{"formula": "wurtzite CdSe", "case": "P-on-Se substitution", "experimental value": "CdSe (P63mc): defect level above the valence band 120 meV (for P, acceptor)", "xc": "r2SCAN+rVV10 with HSE06 band edges + a polaron self-interaction correction", "remark": "spin-orbit coupling matters here, and is left out; may be too deep; this method missed its lab check", "transition level above valence band (0/-1) [eV]": 0.55, "transition level below conduction band (0/-1) [eV]": 1.03}